DFT results

Within MACE-MPA-0 (machine-learned potential), Ni2AgPb in I4/mmm is found to have a formation energy from the elements of 0.2 eV/atom.

Within HSE, PtGeSe in P2$_1$3, no. 198 is found to have a theoretical bandgap of 1.1 eV.

Within r²SCAN, Ti$_2$C in I4$_1$/amd, no. 141 is found to have a density of 4.456 g/cc, an average nearest-neighbor distance of 2.105 Å, a lattice constant a of 4.240 Å, a c-axis lattice parameter of 8.934 Å and a mean interatomic distance between carbon and its 6 nearest neighbouring atoms of 2.118 Å.

Zn$_3$NiGdCe in Pmm2, no. 25 (1 + 1 superlattice) was studied in GGA-PBEsol, where its density equals 8.150 g/cc, its average nearest-neighbor distance equals 2.630 Å, its lattice constant a equals 3.372 Å, its unit-cell parameter b equals 4.451 Å, its c-axis lattice parameter equals 7.496 Å and its mean interatomic distance between gadolinium and its 14 nearest neighbouring atoms equals 3.090 Å.

BiZn$_2$CdSb in P$\bar{3}$m1, no. 164 (2 + 2 superlattice) was studied in r²SCAN, where its electronic density of states near the Fermi level (within about 0.4 eV) equals 0.285 states/eV per atom.

Within HSE12, ordered HfAuIn$_{0.5}$Ga$_{0.5}$ in R3m, no. 160 (1 + 1 superlattice) is found to have a theoretical bandgap of 0.8 eV.

Within MACE-MPA-0 (machine-learned potential), NiCoPdPt$_3$Ge$_6$ in Pm, no. 6 is found to have a formation energy from the elements of -0.3 eV/atom.

Within GGA-PBEsol, Ti$_6$CN$_2$ in P$\bar{3}$1m, no. 162 is found to have an electronic density of states near the Fermi level (within about 0.4 eV) of 0.844 states/eV per atom, a spin polarization near the Fermi level of -0.92 %, a maximum phonon frequency at Γ (simulation cell) of 667.2 cm^-1 and a maximum spin magnetic moment on a single atom of 0.053 μB.